Calculated properties

## Cs2PbSnBrCl5 in I4mm
AM05 results
remark: doubtful: it includes the strain energy of another functional's geometry
energy of mixing from Cs2PbSnBr6 and Cs2PbSnCl6 in the Fm-3m structure: 1.304 meV/atom